formula, symmetry, system, functional, energy in RPBE above the mixture of its competing phases [meV per atom]
NiZr8As4Te8, R-3m, compare: mixture, RPBE against the same mixture relaxed again, 60
Zr2Sc5Pb2N6, P63/mmc, compare: mixture, RPBE against the same mixture relaxed again, 66